| Formula | Space group | System | Method | Remark | Result |
|---|---|---|---|---|---|
| Y2CrN | R-3m | - | rSCAN | - | magnetic moment 0.77 μB per atom |
| ZnGa2 | Fm-3m | - | optB88-vdW | - | ΔEf 0.02 eV/atom |
| TiNb₂Al₂ | P4/mbm | - | DFT-HSE06 | - | lowest optical-branch frequency at the BZ center (negative for an imaginary mode) 132.0 1/cm |
| Ruddlesden-Popper Ba2SnO4 | I4/mmm | +1.5% shear strain between [001] and [100] | DFT-HSE06 | - | lowest optical-branch frequency at the BZ center (negative for an imaginary mode) 87.29 1/cm |
| La₃Bi₆SbAs₂ | C2/m | -1% biaxial strain parallel to (010) | PET-OMat-S (machine-learned potential) | doubtful: it relaxed to a cell whose proportions differ from the given one's by over 8% | lowest optical-branch frequency at the BZ center (negative for an imaginary mode) 17.20 1/cm |
| HfNbCr₄ | F4̄3m | +3% biaxial strain parallel to (110) | DFT-r2SCAN | - | DOS near EF (about ±0.2 eV) 0.599 states/eV per atom; strain energy per atom 24.78 meV atom⁻¹; mean in-plane stress σ∥ (positive = tensile) 8.883 GPa |
| IrC | P6₃/mmc | - | DFT-HSE06 | - | DOS near EF (about ±0.2 eV) 0.449 states/eV per atom; mean Fermi velocity ⟨vF⟩ 4.555 10⁵ m/s |
| SrCa₂Al | P4mm | - | DFT-r2SCAN | - | DOS near EF (about ±0.2 eV) 0.748 states/eV per atom; mean Fermi velocity ⟨vF⟩ 4.116 10⁵ m/s; direction-averaged Drude plasma frequency 3.643 eV; in-plane Drude plasma frequency 3.523 eV; c-axis unscreened plasma energy 3.870 eV; ⟨ρλ⟩ (orientational average) 18.75 10⁻¹⁶ Ω m² |